At the GGA-PBEsol level, YIn3Ir4O14 (space group R-3m, No. 166) shows an enthalpy of formation of -1.44 eV per atom.
According to MACE-MPA-0+D3(BJ) (machine-learned potential), MgTiIrGa (space group F-43m, No. 216) has an enthalpy of formation of -0.59 eV per atom.
At the r²SCAN level, CdHg2SeTe2 (space group Cmc21, No. 36) shows an enthalpy of formation of -0.35 eV per atom.
At the LDA level, CaZn (space group R-3m, No. 166) (remark: doubtful: it includes the strain energy of another functional's geometry) shows an enthalpy of formation of -0.18 eV per atom.
According to GGA-PBEsol, alpha-sodium monouranate has an enthalpy of formation of -2.62 eV per atom. In experiments on it, the formation enthalpy is -1897.7 kJ/mol (α, 298 K, recommended average of five determinations, solution calorimetry).
At the MACE-MPA-0 (machine-learned potential) level, Ru4Ni3 (space group C2/m, No. 12) shows an enthalpy of formation of 0.10 eV per atom.
At the r²SCAN level, MgCd3S3Se (space group P3m1) shows an enthalpy of formation of -1.00 eV per atom.
According to MACE-MPA-0 (machine-learned potential), ScZrFeSi2 (space group C2/m, No. 12) has an enthalpy of formation of -0.82 eV per atom.
At the WC level, V8AlGe2 (space group C2/m, No. 12) (remark: doubtful: it includes the strain energy of another functional's geometry) shows an enthalpy of formation of -0.24 eV per atom.
According to rev-vdW-DF2, a nanosheet of TiMoSe4 (space group C2/m, No. 12) (number of layers: 1) (remark: doubtful: it includes the strain energy of another functional's geometry) has an enthalpy of formation of -0.69 eV per atom.
According to MACE-MPA-0+D3(BJ) (machine-learned potential), magnesium tin nitride (space group I-42d, No. 122) has an enthalpy of formation of -0.50 eV per atom.
According to r2SCAN+D4, InBiTe (space group Pnma, No. 62) has an enthalpy of formation of -0.31 eV per atom.
At the rVV10 level, a sheet of Zr2Se3Te (space group C2/m) (1 layer) shows an enthalpy of formation of -1.09 eV per atom.
At the GGA-PBEsol level, Y6AsS5 (space group C2/m, No. 12) shows an enthalpy of formation of -2.07 eV per atom.
At the HSE level, Hf4GePN2 (space group P-6m2, No. 187) (remark: doubtful: it includes the strain energy of another functional's geometry) shows an enthalpy of formation of -1.31 eV per atom.
According to SCAN+rVV10, CaTi2Ga4 (space group I4/mmm, No. 139) has an enthalpy of formation of -0.54 eV per atom.
According to SOGGA, Ba2SnTe3 (space group C2/c, No. 15) (remark: doubtful: it includes the strain energy of another functional's geometry) has an enthalpy of formation of -1.19 eV per atom.
At the PET-OMat-S (machine-learned potential) level, InGa2YSc2N6 (space group Amm2, No. 38) shows an enthalpy of formation of -0.87 eV per atom.
At the GGA-PBEsol level, V3SiC (space group Cmcm) shows an enthalpy of formation of -0.65 eV per atom.
According to HSE, In5AlAs4P2 (space group P1, No. 1) has an enthalpy of formation of -0.39 eV per atom.
According to GGA-PBEsol, Zn2Ga3Al3 (space group Immm, No. 71) has an enthalpy of formation of 0.03 eV per atom.
According to GGA-PBEsol, Sc2Ni2Si (space group C2/c) has an enthalpy of formation of -0.75 eV per atom.
According to r²SCAN, tetragonal diruthenium trisilicide (space group P-4c2, No. 116) has an enthalpy of formation of -0.59 eV per atom.
At the PET-OMat-S (machine-learned potential) level, BaIrCu (space group C2/m, No. 12) shows an enthalpy of formation of -0.07 eV per atom.